Calculated properties

Calculations on CsAuAgCl<sub>3</sub> (cesium gold silver chloride) (space group #40) ((001) biaxial strain, ε = +1.2%) with BLYP yield an electron effective mass of 0.88 electron masses.

With GGA-PBEsol, we obtain for Ti<sub>2</sub>HfSiO<sub>8</sub> (space group #47) (at p = 7.5 GPa) an electron effective mass of 0.94 electron masses.

Calculations on Cu6NBr3 (space group Fm-3m) with GGA-PBEsol (remark: doubtful: the gap is so narrow that the bands may be inverted) yield an electron effective mass of 0.28 electron masses.

With PBE+D3, we obtain for Sn4Se5S3 (space group Cm) (+1% uniaxial strain along [100]) an electron effective mass of 0.36 electron masses.

With PBEsol+D3, we obtain for AuGaCl<sub>4</sub> (gold gallium chloride) (space group #12) an electron effective mass of 0.53 electron masses.

Calculations on Ga<sub>3</sub>AlO<sub>6</sub> (gallium aluminum oxide) (space group #8) (strained +3% in shear between [100] and [010]) with GGA-PBEsol yield an electron effective mass of 0.26 electron masses.

Calculations on Al<sub>3</sub>PAsSb (space group #156) (at p = 6 GPa) with GGA-PBE (remark: doubtful: the gap is so narrow that the bands may be inverted) yield an electron effective mass of 0.33 electron masses.

With rev-vdW-DF2, we obtain for Ca<sub>2</sub>Bi<sub>2</sub>Se<sub>5</sub> (calcium bismuth selenide) (space group #164) an electron effective mass of 0.19 electron masses.

In the lab, CdSe (P63mc) shows an electron mass of 0.13 m_e (wurtzite, 300 K). Calculations on wurtzite CdSe (space group #186) with GGA-PBEsol yield an electron effective mass of 0.05 electron masses.

With PBE+D3(BJ), we obtain for Cs<sub>2</sub>SiSe<sub>3</sub> (space group #12) (strained +5.4% in shear between [001] and [010]) an electron effective mass of 1.21 electron masses.

Calculations on O3-type CoNaO<sub>2</sub> with GGA-PBE yield an electron effective mass of 1.15 electron masses.

With GGA-PBE, we obtain for NaLaHf2O6 (space group I-42m) (+2% biaxial strain in the (110) plane) an electron effective mass of 1.51 electron masses.

With GGA-PBEsol, we obtain for InSc2BN4 (space group Cm) (-0.75% biaxial strain in the (010) plane) an electron effective mass of 0.19 electron masses.

With GGA-PBEsol, we obtain for YNbO<sub>4</sub> (yttrium niobium oxide) (space group #65) an electron effective mass of 0.82 electron masses.

Calculations on rhombohedral ordered In0.5Ga0.5AlO3 (space group R3, rhombohedral) with PBE+D3(BJ) yield an electron effective mass of 0.30 electron masses.

Calculations on PbSnO<sub>2</sub> (lead tin oxide) (space group #99) with LDA (VWN) yield an electron effective mass of 0.27 electron masses.